First-principles data

Crystal & Space group & Functional & Result \\
\hline
orthorhombic bismuth magnesium nickel oxide Bi₂Mg₅NiO₉ & Aem2, #39 & r2SCAN+U & ρ 6.27 g/cm³; ΔE vs. competing phases 54 meV/atom \\
Mg2Ni3Pt & P63/mmc & r²SCAN & ρ 8.44 g/cm³; ΔE vs. competing phases 28 meV/atom; E_coh 4.20 eV per atom; electronic DOS g(E_F) 0.55 per eV per atom \\
orthorhombic lanthanum silver oxide LaAgO₃ & Pnma, #62 & r²SCAN & ρ 6.87 g/cm³; ΔE vs. competing phases 58 meV/atom; E_coh 5.00 eV per atom \\
cubic gadolinium nickel oxide GdNi₇O₁₂ & Im-3, #204 & r²SCAN & ρ 6.87 g/cm³; ΔE vs. competing phases 30 meV/atom; E_coh 4.92 eV per atom; electronic DOS g(E_F) 0.15 per eV per atom \\
tetragonal nickel copper hydride Ni₂CuH₃ & I4/mmm, #139 & r²SCAN & ρ 7.87 g/cm³; ΔE vs. competing phases 67 meV/atom; E_coh 3.31 eV per atom; electronic DOS g(E_F) 0.31 per eV per atom \\
orthorhombic Ca₂NbSbO₇ & Ima2, #46 & r²SCAN & ρ 4.80 g/cm³; ΔE vs. competing phases 28 meV/atom; E_coh 5.73 eV per atom \\
monoclinic indium hafnium iodide In₂HfI₆ & P2₁/c, #14 & r2SCAN+rVV10 & ρ 5.55 g/cm³; ΔE vs. competing phases -22 meV/atom; E_coh 3.12 eV per atom \\
monoclinic rubidium potassium calcium chloride RbKCa₄Cl₁₀ & C2/m, #12 & r2SCAN+rVV10 & ρ 1.92 g/cm³; E_coh 4.12 eV per atom \\
orthorhombic CsBa₂La₄Al₃Ti₂Ta₂O₂₂ & Cmcm, #63 & r²SCAN & ρ 6.48 g/cm³; ΔE vs. competing phases 9 meV/atom; E_coh 6.74 eV per atom \\
cubic actinium arsenide AcAs & Fm-3m, #225 & r²SCAN & ρ 7.50 g/cm³; ΔE vs. competing phases -452 meV/atom; E_coh 4.98 eV per atom \\
monoclinic Na₄Al₃Ge₃O₁₂(NO₂) & Cc, #9 & r²SCAN & ρ 2.78 g/cm³; ΔE vs. competing phases 17 meV/atom; E_coh 5.05 eV per atom \\
orthorhombic Ag₂HgGeTe₄ & Pmn2₁, #31 & r2SCAN+rVV10 & ρ 6.57 g/cm³; E_coh 2.73 eV per atom; electronic DOS g(E_F) 0.004 per eV per atom \\
hexagonal Fe₂Co₂GaBi intermetallic & P-6, #174 & r²SCAN & ρ 8.85 g/cm³; ΔE vs. competing phases 269 meV/atom; E_coh 3.90 eV per atom; electronic DOS g(E_F) 0.40 per eV per atom \\
hexagonal Ca₃SiO & P6₃/mmc, #194 & r2SCAN+rVV10 & ρ 2.12 g/cm³; ΔE vs. competing phases 278 meV/atom; E_coh 4.26 eV per atom \\
trigonal copper rhenium chloride Cu₂ReCl₆ & P-3, #147 & r²SCAN & ρ 4.23 g/cm³; ΔE vs. competing phases 39 meV/atom; E_coh 3.32 eV per atom \\
orthorhombic TiW₃ intermetallic & Cmcm, #63 & r²SCAN & ρ 15.75 g/cm³; ΔE vs. competing phases 54 meV/atom; E_coh 7.17 eV per atom; electronic DOS g(E_F) 0.90 per eV per atom \\